Calculated properties

- (101)-oriented Y₂BiO₂ surface [I4/mmm], 3.7 Å film: DFT-LDA vacuum work function 3.77 eV
- In₅Al₂P₇ [Cm], Ga_Al (site 1 of 2), 1 in 6: SevenNet-l3i5+D3(BJ) (machine-learned potential) substitution energy 0.39 eV
- (112̄0)-oriented Sc₂Al surface [P6₃/mmc], 4.9 Å film: DFT (PBE) density of states within about 0.2 eV of the Fermi energy 1.916 states/eV per atom
- ZrTaB2 [R-3m]: DFT (PBE) density of states within about 0.4 eV of the Fermi energy 0.347 states/eV per atom
- NbWSe₃Te [P3m1], neutral V_Se (site 1 of 3), 24-atom cell: rev-vdW-DF2 (remark: doubtful) density of states within about 0.4 eV of the Fermi energy 0.291 states/eV per atom
- hP12-WB₂ [P6₃/mmc]: r2SCAN meta-GGA density of states within about 0.4 eV of the Fermi energy 0.263 states/eV per atom
- Ta2VC3 [Immm]: DFT (PBEsol) softest optical mode frequency at q = 0 (negative if unstable) 143.6 cm⁻¹
- cotunnite-type CaH2 [Pnma], neutral H vacancy (11-fold site), 24-atom cell: revPBE (remark: doubtful) M_tot per cell 1 μ_B, maximum local spin moment 0.133 μ_B